Simulation summary

## an extra Ni atom in amorphous SrTiO3, charge 0, mean over cells
PBEsol on r2SCAN geometries results
remark: not checked against measurements; a learned potential made the glass
migration barrier over 10 Å from the lowest-energy site: 1.70 eV